{"compound": "NbV2Ga2", "space_group": "C2/m", "system": "(001) surface, 14.5 Å film", "method": "DFT-PBEsol", "calculated band gap [eV]": 0.00}
{"compound": "LiRhZn", "space_group": "Pm, No. 6", "method": "r²SCAN+SOC", "density of states within about 0.4 eV of the Fermi level [states/eV per atom]": 0.538}
{"compound": "BaCaHgBi2", "space_group": "Cmc21, No. 36", "system": "(110) surface plane, thickness t = 9.4 Å", "method": "DFT-PBEsol", "mean distance to the nearest neighbour [Å]": 3.112, "distance between the film's outermost nuclei [Å]": 9.049, "shortest distance between two atoms [Å]": 2.904}
{"compound": "SiO2", "space_group": "P1, No. 1", "system": "neutral V_O (site 2 of 8), 24-atom host supercell, O-rich regime", "method": "DFT-PBEsol", "defect formation energy [eV]": 5.59}
{"compound": "RbHS", "space_group": "P21/m, No. 11", "method": "GW (G0W0@r²SCAN)", "calculated smallest direct gap [eV]": 5.524}
{"compound": "GaAlBAs3", "space_group": "Cm, No. 8", "system": "neutral V_As (site 2 of 3), cell size N_atoms = 36", "method": "DD-r²SCANH", "remark": "doubtful", "net spin moment of the cell [μB]": 0.500, "largest spin moment on one atom [μB]": 0.212}
{"compound": "Ir4Ni", "space_group": "R-3m, No. 166", "system": "(10-11) surface plane, thickness t = 7.0 Å", "method": "vdW-DF", "work function [eV]": 5.00}
{"compound": "CdO", "space_group": "I4/m", "system": "neutral Cd vacancy, 24-atom cell", "method": "DFT-r2SCAN", "remark": "doubtful", "largest spin moment on one atom [μB]": 0.771}
{"compound": "Pd3InAs", "space_group": "P1, No. 1", "system": "Hg_In (site 1 of 2), 1 in every 6 substituted", "method": "rev-vdW-DF2", "density of states within about 0.4 eV of the Fermi level [states/eV per atom]": 0.398}
{"compound": "Rh2AgZn3", "space_group": "P4/mmm", "system": "neutral Ag-on-Rh antisite, 24-atom cell, from the pure elements", "method": "DFT-r2SCAN", "defect formation energy [eV]": 0.82}
{"compound": "RbLi2AcBiSb", "space_group": "C2/m, No. 12", "method": "r²SCAN+D3(BJ)", "energy of formation [eV/atom]": -0.92}
{"compound": "Ga5Al3N4P4", "space_group": "R3m", "method": "DFT (LDA)", "calculated gap between filled and empty levels [eV]": 0.000}